First-principles data

Within ωB97X-D3(BJ), the protolytic elimination of HCl from MoO₂Cl₂ + CH₃SH to form MoO₂(CH₃S)Cl in the gas phase is found to have a Mo-Cl distance (reacting bond in the first reactant) of 2.24 Å, a Mo-Cl Mayer bond order (reacting bond in the first reactant) of 1.00, a Hirshfeld charge on the Mo in the first reactant of 0.89 e, a H-S distance (reacting bond in the second reactant) of 1.34 Å and a H-S Mayer bond order (reacting bond in the second reactant) of 0.98.